Simulation summary

crystal	case	functional	remark	IR intensity per cell with the field normal to the surface [km/mol]
Si(001)-(2×1):H surface (termination intact outside the sites involved)	band of the symmetric Si-H stretch of SiH3 bonded to Si (2 modes per cell) at the reacting site after the step Si2H6(g) → SiH3* + SiH3* (at the two atoms of one dimer (bare Si and bare Si)), 2.4 nm² cell	r2SCAN+rVV10	not checked against measurements; this method's intensities are noisy on Si and Ge, and weak ones by twofold or more; the product may have lower forms	39